First-principles data

compound  space group  system  theory  ionization potential [eV]
IrSbTe(100)  Pca2_1  12.8 Å thin film  r2SCAN  4.9